InGeS (P4/nmm, tetragonal), in the YGeS lattice | rev-vdW-DF2+U+SOC | electronic density of states near the Fermi level (within about 0.2 eV) 0.365 states/eV per atom